First-principles data

With DFT (PBEsol), we obtain for a Ru$_{La}^{0}$ center (4-fold site) in Ga$_2$La$_5$Ru$_3$ in I2$_1$3 (40-atom simulation cell, with respect to the elemental phases) (remark: doubtful) a defect formation energy of 2.20 eV.
With DFT (PBEsol), we obtain for an Ir$_{Ta}^{0}$ center in IrO$_4$Ta in C2/m (48-atom simulation cell, with respect to the elemental phases) (remark: doubtful) a defect formation energy of 8.41 eV.
Calculations on a Se$_{S}^{0}$ center in S$_2$Se$_6$TaW$_3$ in P$\bar{6}$m2 (48-atom simulation cell, with respect to the elemental phases) with rev-vdW-DF2 (remark: doubtful: it includes the strain energy of another functional's geometry) yield a defect formation energy of 0.63 eV.
With HSE06 hybrid DFT, we obtain for a V$_{Ba}^{0}$ center in Ba$_2$Mg$_{17}$ in R$\bar{3}$m (supercell of 38 atoms, under barium-rich conditions) (remark: doubtful: it includes the strain energy of another functional's geometry) a defect formation energy of 2.84 eV.
Calculations on a neutral Al vacancy in V7Al in Cmmm (32-atom cell, Al-rich) with HSE06 hybrid DFT (remark: doubtful: it includes the strain energy of another functional's geometry) yield a defect formation energy of 3.59 eV.
Calculations on a neutral Pd vacancy (site 4 of 5) in Mg3Pd12Ga in P4/mmm (32-atom cell, from the pure elements) with r2SCAN+rVV10 yield a defect formation energy of 1.34 eV.
Calculations on a Zn$_{Si}^{0}$ center in PdSi$_2$Y$_3$Zn$_3$ in P31m (27-atom simulation cell, with respect to the elemental phases) with HSE06 hybrid DFT (remark: doubtful: it includes the strain energy of another functional's geometry) yield a defect formation energy of 1.23 eV.
Calculations on a V$_{C}^{0}$ center in C$_2$N$_2$TaZr$_3$ in R$\bar{3}$m (32-atom simulation cell, with respect to the elemental phases) with DFT-LDA (remark: doubtful: it includes the strain energy of another functional's geometry) yield a defect formation energy of 1.37 eV.
With DFT (PBEsol), we obtain for a neutral molybdenum-on-silver antisite (Mo_Ag) in AgAlMo₅Ru in Pmm2 (32-atom simulation cell, with respect to the elemental phases) a defect formation energy of -1.02 eV.
Calculations on a V$_{Ga}^{0}$ center (site 4 of 6) in AsGa$_6$In$_2$Sb$_7$ in Cm (48-atom simulation cell, with respect to the elemental phases) with DFT (PBEsol) (remark: doubtful) yield a defect formation energy of 1.32 eV.
With DFT (PBEsol), we obtain for a Ga$_{Mg}^{0}$ center (12-fold site) in CuGa$_2$Mg$_6$ in P$\bar{6}$2m (27-atom simulation cell, with respect to the elemental phases) a defect formation energy of -0.17 eV.
With HSE06 hybrid DFT, we obtain for a neutral F interstitial in Ga5AlN6 in Pmm2 (48-atom cell, from the pure elements) (remark: doubtful: it includes the strain energy of another functional's geometry) a defect formation energy of 1.80 eV.
With DFT (PBEsol), we obtain for a V$_{Ni}^{0}$ center (8-fold site) in Ni$_2$Sn$_2$Zn$_3$ in P6$_3$/mmc (42-atom simulation cell, with respect to the elemental phases) a defect formation energy of 1.32 eV.
With WC, we obtain for a neutral Ba vacancy in BaPdP in P-6m2 (24-atom cell, from the pure elements) (remark: doubtful: it includes the strain energy of another functional's geometry) a defect formation energy of 4.79 eV.
With r2SCAN+SOC, we obtain for a H$_{i}^{0}$ center in Al$_5$PdY in P4/mmm (28-atom simulation cell, with respect to the elemental phases) a defect formation energy of 0.19 eV.
With r2SCAN+SOC, we obtain for a V$_{Sr}^{0}$ center in IrN$_2$Sr$_2$ in I4/mmm (25-atom simulation cell, with respect to the elemental phases) a defect formation energy of 3.06 eV.